DFT results

| crystal | theory | work of interfacial separation [J/m2] | shortest interatomic distance across the interface [Å] | Φ(CrO2) − Φ(Zn) [eV] |
|---|---|---|---|---|
| tetragonal CrO2(101) on top of hexagonal Zn(0001) | r²SCAN+rVV10 | 1.65 | 1.95 | 1.56 |